{"formula": "BeHgS₂Se₂Zn₂", "sg": "P2", "case": "+1.5% shear strain between [001] and [010]", "xc": "GGA-PBEsol", "lowest optical phonon at the zone centre (negative if imaginary) [cm⁻¹]": 46.89}
{"formula": "PdV₂", "sg": "P4/nmm", "xc": "r2SCAN meta-GGA", "density of states within about 0.2 eV of the Fermi level [states/eV per atom]": 0.874, "Drude plasma energy (mean over directions) [eV]": 4.598, "Drude plasma energy (in the basal plane) [eV]": 5.282, "Drude plasma energy (along c) [eV]": 2.758, "resistivity times mean free path, ρλ (mean over directions) [10⁻¹⁶ Ω m²]": 9.139, "resistivity times mean free path, ρλ (in the basal plane) [10⁻¹⁶ Ω m²]": 6.962}
{"formula": "AlGePSr₂", "sg": "P2₁/m", "xc": "GGA-PBEsol", "remark": "without LO-TO splitting", "highest zone-center phonon [cm⁻¹]": 350}
{"formula": "zirconium diantimonide (ZrSb₂)", "sg": "I4/mcm", "xc": "DFT-LDA", "density of states within about 0.2 eV of the Fermi level [states/eV per atom]": 0.214}
{"formula": "w-aluminum nitride", "case": "+2.25% shear strain between [0001] and [1-100]", "xc": "PET-OMat-S+D3(BJ) (machine-learned potential)", "energy relative to the unstrained cell [meV/atom]": 1.839, "shear stress [GPa]": 2.550}
{"formula": "HgTe₂Zn", "sg": "I4̄2d", "case": "at 4.5 GPa", "xc": "HSE06 hybrid DFT", "lowest optical phonon at the zone centre (negative if imaginary) [cm⁻¹]": 22.47}
{"formula": "titanium tetrachloride (TiCl₄)", "sg": "I4̄2m", "xc": "HSE06+D3", "calculated smallest direct gap [eV]": 4.917}
{"formula": "ScAl2CNO", "sg": "R-3m", "case": "+3% uniaxial strain along [11-20]", "xc": "r2SCAN meta-GGA", "calculated band gap [eV]": 0.43}